Simulation summary

At the r²SCAN level, Cd2MgTe3 [Cmc21, #36] (under uniaxial strain of -2.25% in the [001] direction) shows an atomic volume of 34 Å³ per atom.